According to r2SCAN meta-GGA, CrB-type YbSi has a unscreened plasma energy of free electrons of 2.68 eV, a least unscreened plasma energy over polarisations of 2.22 eV, a lowest plasmon of 14.43 eV, a sunlight absorbed by an opaque piece of 55 %, a daylight through a 10 nm film of 37 % and a width of hyperbolic range of 0.00 eV.
At the r2SCAN meta-GGA level, MoPd₅Pt₂ [Pbam, no. 55] shows a resistivity times mean free path along worst axis of 17.9 ×10⁻¹⁶ Ω m².